Computed values

- Mg₃Sb₂ [No. 224]: WC computed direct gap Eg,dir 0.425 eV
- ZrSn₃S₈ [No. 166]: PBE0@PBE computed direct gap Eg,dir 2.275 eV
- Sn₂Ge₂SSe₃ [No. 6], -2% biaxial strain in the (001) plane: r2SCAN+rVV10 computed direct gap Eg,dir 0.854 eV
- BiSb [No. 160]: AM05 (remark: doubtful: the gap is so narrow that the bands may be crossed or inverted) computed direct gap Eg,dir 0.376 eV
- W2MoO9 [Cmmm], +2.25% biaxial strain in the (001) plane: PBEsol computed direct gap Eg,dir 0.769 eV
- GeSi₅C₆ [No. 157], +1% biaxial strain in the (10-10) plane, other dimensions held: LDA computed direct gap Eg,dir 2.234 eV
- zinc-blende ZnS, +3% biaxial strain in the (001) plane: PBE+D3 computed direct gap Eg,dir 1.850 eV [experimental value: unstrained ZnS (cubic, F-43m): band gap = 3.68 eV (298 K)]
- ordered In₀.₂₅Ga₀.₇₅Se [No. 156], -2.4% uniaxial strain along [11-20]: PBE+D3(BJ) computed direct gap Eg,dir 0.746 eV
- chalcopyrite CuInTe₂, +1.5% biaxial strain in the (100) plane: TASK computed direct gap Eg,dir 0.706 eV [experimental value: unstrained CuInTe2 (chalcopyrite, I-42d): band gap = 0.95 eV (298 K)]
- Na₃YBr₆ [No. 225]: PBE0@PBE computed direct gap Eg,dir 4.941 eV
- BiSbSe₃, isolated sheet, +4% biaxial strain in its plane: HSE06 computed direct gap Eg,dir 1.386 eV
- SnGaSbSe₄, isolated sheet: PBE computed direct gap Eg,dir 0.649 eV
- Si7Ge [P-43m]: GW (G0W0@PBE) computed direct gap Eg,dir 0.914 eV
- TlAlF₄ [No. 140], +1.5% biaxial strain in the (110) plane, other dimensions held: HSE06@PBE computed direct gap Eg,dir 5.378 eV
- La₂YScO₆ [No. 38]: B3LYP computed direct gap Eg,dir 5.583 eV
- In2AlN3 [I-4m2]: GLLB-SC computed direct gap Eg,dir 1.200 eV